First-principles data

Formula	Symmetry	Case	Functional	Remark	Result
amorphous InGaZnO_x (In/Ga/Zn molar ratio 2/2/1)	-	Ga atom (bonded to 4 O; 3.81 Å from the defect) at interstitial H (charge +1; as a hydroxyl; nearest metals In at 2.7 Å, Zn at 2.9 Å, In at 3.0 Å, Zn at 3.0 Å and In at 3.0 Å)	DFT-r2SCAN	not checked against measurements; a learned potential made the glass; includes a lasting rearrangement of the glass; without the cell's charged background, about 0.2 eV higher per unit of positive charge; with the core hole its sign may differ	initial-state Ga 1s core-level binding energy shift relative to the Ga average in the defect-free film 0.09 eV; change in the atom's initial-state Ga 1s binding energy on introducing the defect -0.22 eV
P42/nmc-phase ZrO₂ whose cation sites are 12.5% Al and whose O sites are 3.12% vacant, the vacancies compensating the dopant	-	epitaxially strained to the (111) plane of the polar phase at -2% biaxial strain, in its own lowest-energy orientation, single Zr₂₈Al₄O₆₂ SQS	DFT-PBEsol	not checked against measurements; the tetragonal cell is distorted, and is tetragonal only on average	shortest pseudocubic lattice parameter 5.030 Å; intermediate pseudocubic lattice parameter 5.066 Å; longest edge of the pseudocubic cell 5.134 Å
otherwise bare amorphous InGaZnO₄ slab carrying 7.7 adsorbed HBr per nm²	-	removal of one surface atom as GaBr3(g), cell area 1.16 nm²	r2SCAN+rVV10	not checked against measurements; a rebuilt layer, which a real surface needn't reach; an upper bound; one patch of a glass that a learned potential made	energy cost of removal at the easiest site found, with any ligands abstracted from the surface 5.03 eV
elementary step CH₃OH* → CH₂OH* + H* on F-covered Mo(321) with 10.8 preadsorbed F atoms per nm²	-	A = 1.11 nm²	harmonic transition-state theory on RPBE//rev-vdW-DF2	the reactant is unbound in this method, so this means little	log10 k_f(200 °C) in s⁻¹ -0.2; log10 k_f(300 °C) in s⁻¹ 2.0; log10 k_f(400 °C) in s⁻¹ 3.7
alpha-cristobalite SiO₂ (101) surface carrying 4.9 × 10¹⁴ single silanols/cm²	-	gain peak (mostly the O-H stretch of hydrogen-bonded OH bonded to Si) in the infrared difference spectrum (after less before, reacting groups only, field normal to the surface, 20 cm-1 line width) of the step O-HfCl3* + Me2NNH2 → O-HfCl2(NHNMe2)* + HCl (earlier: HfCl4 binds at O-H and loses Cl as HCl), simulation cell of 1.6 nm²	r2SCAN+rVV10	such values missed their lab check in r2SCAN+rVV10; the product may have lower forms	ω_harm 3653 cm⁻¹
chlorinated m-HfO₂(1̄11) with 9.2 Cl/nm²	-	reaction Hf(SCH3)2* + Cl* + CH3SH(g) → Hf(SCH3)3* + HCl(g) at a top Hf atom (originally bonded to 4 O and 3 Cl), cell area 1.31 nm²	r2SCAN+rVV10	not checked against measurements; includes the strain of a crowded layer; may include a rearrangement of the surface	reaction energy of ligand uptake 0.36 eV
SiH₄* + Cl* ⟶ SiH₃* + HCl* over the Si-terminated tetragonal-phase MoSi₂(112) slab precovered with 4.8 Cl atoms per nm²	-	A = 1.24 nm²	rev-vdW-DF2	not checked against measurements; the surface itself rearranges; the layer rearranges into a higher form than its reference, and a lower one may exist	reaction energy at infinite separation of the adsorbed species 0.59 eV
surface reaction Al(CH₃)₂ClI* + Cu* → Al(CH₃)ClI* + Cu(CH₃)* on η2-CuAl(001) (setting b < c < a) with a mixed Al/Cu surface termination	-	-	RPBE//rev-vdW-DF2	-	transition-state energy relative to the separately adsorbed reactants 1.24 eV
BAs (F-43m) with Se on 6.25% of the As sites (2.3×10²¹ cm⁻³)	-	periodic array of neutral dopants, at the undoped r2SCAN lattice, no spin-orbit coupling	TASK on r2SCAN geometries	not checked against measurements	ΔE_VBM (doped minus undoped, host cores aligned) -0.160 eV; spectral weight retained by the valence band edge 98 %; VBM weight on Se 3.1 %; CBM shift upon doping, with host-core alignment -0.181 eV; conduction-band-edge spectral weight after doping 97 %; selenium character of the conduction band edge 7.1 %
H-terminated Ge(110) except at the reaction site	-	reaction Si2Cl6(g) → Si2Cl5* + Cl* (dissociative adsorption) at two bonded surface atoms (bare Ge and bare Ge), surface supercell of 1.36 nm²	transition-state theory on r2SCAN+rVV10	this method missed its lab check on barriers	log10(rate/s⁻¹) per free site from the gas at 1 Torr, 300 °C -1.2; log10(rate/s⁻¹) per free site from the gas at 1 Torr, 400 °C -1.0; log10(rate/s⁻¹) per free site from the gas at 1 Torr, 500 °C -0.9; log10 of the rate constant in s⁻¹ from the adsorbed state at 300 °C 7.5; log10 of the rate constant in s⁻¹ from the adsorbed state at 400 °C 8.1; log10 of the rate constant in s⁻¹ from the adsorbed state at 500 °C 8.6
the third transition state in the aqueous cleavage of the Si-Ge bond of Si(GeH3)(OH)2-GeH3 (a cluster model of SiGe) by HF2⁻	-	6 further explicit waters, etchant at 1 mol/L, associative path; at this point: H transfer	ωB97M-V/SMD//B3LYP-D4	-	intrinsic atomic orbital partial charge on the central silicon atom 1.59 e; IAO charge on the leaving Ge -0.15 e
clean GaAs(110)	-	reaction P2(g) → P2* (adsorption of a growth species), 1.35 nm² cell	HSE06-D3(BJ)//r2SCAN+rVV10	not checked against measurements	energy of adsorption (negative when energetically favourable) -1.29 eV
clean α-Al₂O₃(0001)	-	C atom (bonded to 3 H and O; one of 4 alike) of intact adsorbed Ti(OMe)4, surface coverage 0.73 nm⁻²	HSE06 ΔSCF on r2SCAN+rVV10 geometries	its lab check passed, but had no case like this	C 1s binding energy (referenced to the vacuum level of the adsorbate-free surface, calibrated to one measured line) 291.77 eV
the gas-phase protolysis Pt(CH3)2(CO)2 + HCOOH → Pt(HCOO)(CH3)(CO)2 + CH4	-	-	PW6B95-D3(BJ)//ωB97X-D3(BJ)	the same calculation in ωB97M-V missed its lab check on transition metals' reaction enthalpies	enthalpy change of the reaction at 298 K -66.5 kJ mol⁻¹
gaseous Mo(NtBu)2Me	-	name: bis(tert-butylimido)(methyl)molybdenum	G0W0@ωB97X-D3(BJ)//ωB97X-D3(BJ)	not checked against measurements	binding energy of the occupied level numbered 7 from the HOMO, degenerate sets counted once 10.1 eV; binding energy of the occupied level numbered 8 from the HOMO, degenerate sets counted once 10.3 eV; binding energy of the occupied level numbered 9 from the HOMO, degenerate sets counted once 11.8 eV; binding energy of the occupied level numbered 10 from the HOMO, degenerate sets counted once 12.2 eV; binding energy of the occupied level numbered 11 from the HOMO, degenerate sets counted once 12.4 eV; binding energy of the occupied level numbered 12 from the HOMO, degenerate sets counted once 12.7 eV
Si(110), with one H on each top Si atom	-	etch step (*Si)(*SiH)2Si• + SF4(g) → (*Si)(*SiH)2SiF + SF3(g) (the dangling bond taking F from SF4), 1.25 nm² cell	HSE06-D3(BJ)//r2SCAN+rVV10 with a ωB97M-V cluster correction	not checked against measurements; a structure isn't fully relaxed	net energy change from isolated reactants to isolated products -1.71 eV
HfSiO₄ (amorphous)	-	reaction Hf-O + H2S → Hf-SH + H-O of one molecule with one Hf-O bond, local geometry of one bond selected for a low transition state: length 2.09 Å, Hf–O–Hf angles involving it 97° and 151°, 6 O nearest neighbours at the attacked Hf, 3 Hf at the leaving O	PBE0-D3(BJ) on r2SCAN+rVV10 geometries	the same calculation in r2SCAN+rVV10 missed its lab check on reaction energies; a learned potential made the glass; other bonds change too; the search is unsure in glasses with a metal; the attacked bond doesn't fully break	ΔE_rxn (vs. free molecule + empty glass, negative = favourable) -0.44 eV
ruthenium monosilicide	No. 221	Cu diffusing by the vacancy mechanism, Ru-substitutional, in a pair with V_Ru, rich limits at Δμ_i = 0 or zero vacancy formation energy, whichever is reached first, without other compounds	DFT-r2SCAN	this method missed its lab check; an upper bound; diffusion in real samples may be far faster	activation energy of diffusion with equilibrium vacancies, Ru-rich 4.57 eV; activation energy of diffusion with equilibrium vacancies, Si-rich 4.30 eV
Ti	P63/mmc	Cr migration by the interstitial mechanism	RPBE on r2SCAN geometries	the same calculation in r2SCAN missed its lab check; a lower path may be missing	energy of the highest transition state relative to the substitutional impurity 1.44 eV
single free-standing layer of hexagonal BN	-	one impact of a neutral 5 eV F atom, at normal incidence, aimed 0.1 Å from the highest B, flight line 0.10 Å from B and 1.38 Å from N, both in the top level, 0 K slab, depth below the top host atom, with heights above it negative	r2SCAN molecular dynamics	one trajectory, not a mean	kinetic energy of the target slab 1.2 fs into the simulation 0.00 eV; kinetic energy of the target slab 9.7 fs into the simulation 0.02 eV; kinetic energy of the target slab 18 fs into the simulation 0.17 eV; kinetic energy of the target slab 26.5 fs into the simulation 0.91 eV; kinetic energy of the target slab 32.4 fs into the simulation 4.12 eV; kinetic energy of the target slab 54.7 fs into the simulation 2.29 eV
amorphous gallium-zinc oxide (2:1 Ga:Zn)	-	O atom (bonded to 2 Ga and 1 Zn; 3.88 Å from the defect) at an O vacancy (charge 0; the missing O was bonded to 2 Ga and 1 Zn; nearest metals Ga at 1.4 Å, Ga at 1.5 Å, Zn at 2.1 Å, Zn at 3.1 Å and Ga at 3.1 Å)	DFT-r2SCAN	not checked against measurements; a learned potential made the glass; with the core hole its sign may differ	initial-state O 1s core-level binding energy shift relative to the O average in the defect-free film -0.41 eV; change in the atom's initial-state O 1s binding energy on introducing the defect -0.05 eV
amorphous gallium-zinc oxide (1:5 Ga:Zn)	-	Zn atom (bonded to 4 O; 2.84 Å from the defect) at an O vacancy holding one H (charge +1; as H on metal; the missing O was bonded to 1 Ga and 2 Zn; nearest metals Zn at 1.7 Å, Zn at 1.9 Å, Ga at 2.4 Å, Zn at 2.8 Å and Zn at 2.8 Å)	DFT-r2SCAN	not checked against measurements; a learned potential made the glass; without the cell's charged background, about 0.2 eV higher per unit of positive charge; with the core hole its sign may differ	initial-state Zn 1s core-level binding energy shift relative to the Zn average in the defect-free film 0.08 eV; change in the atom's initial-state Zn 1s binding energy on introducing the defect 0.18 eV
amorphous In-Ga-Zn oxide (In:Ga:Zn = 2:3:1)	-	102 O atoms, defect-free, quenched sample 5	HSE06 on r2SCAN geometries	such values missed their lab check; a learned potential made the glass	absolute oxygen-17 quadrupolar coupling C_Q averaged over all oxygen atoms 4.11 MHz; mean absolute ¹⁷O C_Q of the 59 OM3 sites (M = metal) 5.08 MHz; mean absolute ¹⁷O C_Q of the 41 OM4 sites (M = metal) 2.66 MHz
zincblende GeSi	No. 216	N interstitial defect (Nᵢ), ordered host, 1×10²⁰ defects per cm³ in charge state +1, excluding free-carrier scattering	HSE06 (partly with r2SCAN force constants) + T-matrix and Boltzmann transport	the same calculation in r2SCAN missed its lab check on dopants that give free carriers; rough, as its electronic state depends on the k-points; the real, disordered material conducts heat much less well	κ_lat(200 K) 58.6 W/(m K); κ_lat(400 K) 35.7 W/(m K); κ_lat(600 K) 27.6 W/(m K)
A-type lanthanum oxide	-	Mn-on-La substitution (Mn(La)), charge 0, spin 2, about C1 symmetry, nucleus: O with 1 Mn at 1.93 Å and 4 La at 2.72 to 2.89 Å, 1.93 Å from the atom with the most spin	DFT-HSE06	-	¹⁷O HFC principal value A_ii (lowest in magnitude) -2.33 MHz; oxygen-17 hyperfine interaction tensor eigenvalue with the middle absolute value 5.42 MHz; oxygen-17 hyperfine interaction tensor eigenvalue farthest from zero -5.60 MHz; core-polarisation term of the isotropic ¹⁷O HFCC 0.17 MHz
amorphous In-Ga-Zn oxide (In:Ga:Zn = 1:3:6)	-	Ga atom (bonded to 5 O; 3.52 Å from the defect) at an O vacancy with one H 3.6 Å away (charge -1; as H on metal; the missing O was bonded to 4 Zn; the metals nearest to the vacant site are Zn at 1.6 Å, In at 1.6 Å, Zn at 1.9 Å, Zn at 3.3 Å and Zn at 3.5 Å)	DFT-r2SCAN	such values missed their lab check; a learned potential made the glass; metals trap two of the electrons, and in HSE06 such forms are almost never as stable as charge +1	nuclear quadrupole coupling constant C_Q of ⁷¹Ga 9.6 MHz; quadrupolar asymmetry parameter η_Q 0.66
reaction Mo((CH3)3CN)2(N(CH3)2)2* → Mo((CH3)3CN)(N(CH3)2)2* + (CH3)3CN* on Si-terminated Mo5Si3(110)	-	-	RPBE//rev-vdW-DF2	-	E_TS relative to the gas-phase reactant 2.52 eV
monoclinic zirconia	-	complex of a Sr-on-Zr substitution and a N-on-O substitution (Sr(Zr)–N(O)), minimum-energy configuration at every charge state	DFT-HSE06	not checked against measurements	Ω_rel for q = +2 with E_F at the valence-band maximum 15.6 Å^3; relaxation volume ΔV_rel of the +2 charge state, Fermi energy at the conduction band edge 14.4 Å^3
V_O close to the interface of SiO₂ with unstrained Si₀.₂₅Ge₀.₇₅(001)	-	0.1 Å into the Si0.25Ge0.75 from interface 1, total charge 0, reaction: Si-Si + HF → Si-F + H-Si	r2SCAN + transition-state theory with a kT/h prefactor	one path at one site in one model; an end point may not be fully relaxed; the path dips below its end; not checked against measurements	log10 of the backward rate constant in s⁻¹, including ZPE correction, at 125 °C -7.8; log10 of the backward rate constant in s⁻¹, including ZPE correction, at 400 °C 0.9
the reaction PH3* → PH2* + H* on Al/Cu-terminated θ-CuAl2(101)	-	-	harmonic transition-state theory on optB88-vdW//rev-vdW-DF2	the same calculation in rev-vdW-DF2 missed its lab check on barriers	log10 k_f(200 °C) in s⁻¹ 5.6; log10 k_f(300 °C) in s⁻¹ 6.8; log10 k_f(400 °C) in s⁻¹ 7.7; log10 k_b (s⁻¹ per site, unit coverages) at 300 °C 2.8; log10 γ at 300 °C, γ = reaction probability per gas-surface collision -4.4
CdMg₃Te₄	No. 215	Ag interstitial defect (Agᵢ), alloy with an ordered atomic arrangement	r2SCAN+rVV10 with HSE06 band edges	a lower state may be missing; the guest may have taken a host atom's site	E_ZPL (hole capture, initial charge -1) 2.30 eV; lattice relaxation energy for hole capture by the -1 charge state 0.45 eV; FWHM at 300 K of the luminescence from hole capture by a centre of charge -1 0.37 eV
La₂Hf₂O₇ (amorphous)	-	reaction La-O + HCl → La-Cl + H-O of one molecule with one La-O bond, at one 2.41 Å bond picked for a low transition state and for a low product, with the attacked La bonded to 6 O, and the leaving O to 1 Hf and 2 La at angles of 86° and 117° to the bond, before the molecule comes	r2SCAN+rVV10	a learned potential made the glass	net charge on the attacked La by Bader partitioning 2.13 e; Bader charge of the leaving oxygen -1.35 e